Computed values

formula & space group & system & theory & result \\
\hline
C1 N2 Nb1 Ta2 & P3m1 & W on the Nb site (WNb), 1 out of 4 & r²SCAN & density of states within about 0.4 eV of the Fermi energy 0.363 states/eV per atom \\
Ru2CuAl3 & P4/mmm & - & mBEEF & density of states within about 0.4 eV of the Fermi energy 0.323 states/eV per atom \\
Ni2AgAl3 & P4/mmm & - & GGA-PBEsol & density of states within about 0.4 eV of the Fermi energy 0.324 states/eV per atom; polycrystalline shear modulus in the Voigt-Reuss-Hill approximation 55.54 GPa; Hill Young's modulus E$_{H}$ 147.7 GPa; elastic stiffness constant C$_{11}$ 206.8 GPa; elastic stiffness constant C$_{12}$ 110.7 GPa; elastic stiffness constant C$_{13}$ 129.5 GPa \\
W-Rh compound WRh$_{2}$ & I4$_{1}$/amd & - & r2SCAN+SOC & density of states within about 0.4 eV of the Fermi energy 0.726 states/eV per atom \\
Mg-La-Sn compound MgLaSn & P6$_{3}$/mmc & neutral Mg vacancy defect (VMg), 36-site supercell & r2SCAN+D3(BJ) & density of states within about 0.4 eV of the Fermi energy 0.487 states/eV per atom \\
AgCuSb & P4/nmm & Pb substituting for Sb, 1 in 8 & optB86b-vdW & density of states within about 0.4 eV of the Fermi energy 0.320 states/eV per atom \\
HfCoZn & P21/m & - & vdW-DF2 & density of states within about 0.4 eV of the Fermi energy 0.569 states/eV per atom \\
Sc-Co-Zn compound ScCo$_{4}$Zn & F$\bar{4}$3m & Al on the Zn site (AlZn), 1 out of 4 & GGA-PBEsol & density of states within about 0.4 eV of the Fermi energy 1.187 states/eV per atom; spin polarization P close to the Fermi level -49.83 %; total magnetic moment per cell 15.35 μB; maximum spin magnetic moment on a single atom 1.080 μB \\